At the PBE+U level, Eu4GeSi3Sn2 in Amm2 shows a volume of 26.0 Å³/atom.